{"formula": "clean (0001) facet of Ru", "case": "reaction [CHO2]* + Ru(tmm)(CO)3 → [CHO2]Ru(tmm)(CO)2* + CO (Ru(tmm)(CO)3 = tricarbonyl(trimethylenemethane)ruthenium) at a full inhibitor layer of HCOOH (bound by HCOOH → CHO2* + ½ H2; 7.6 per nm²), surface cell area 1.57 nm²", "xc": "r²SCAN+rVV10", "remark": "an unconfirmed saddle", "d(Ru–O) of the reacting pair at the TS [Å]": 2.73, "d(Ru–C) of the reacting pair at the TS [Å]": 2.70}
{"formula": "methyl-terminated amorphous SiO2 with residual OH (2.8 Si-CH3 and 1.4 OH per nm²), a model of SiOCH", "case": "reaction RuCpEt(CO)2 → Ru(C5H5)Et(CO)* + CO (RuCpEt(CO)2 = dicarbonyl(cyclopentadienyl)(ethyl)ruthenium) at a full inhibitor layer of (dimethylamino)trimethylsilane (bound by SiMe3(NMe2) + H* → SiC3H9* + C2H7N; 0.7 per nm²), surface cell area 1.45 nm²", "xc": "r²SCAN+rVV10", "remark": "an unconfirmed saddle; one patch of a glass that a learned potential made; the slab may have a lower form", "d(Ru–O) of the reacting pair at the TS [Å]": 3.14, "d(Ru–C) of the reacting pair at the TS [Å]": 2.99}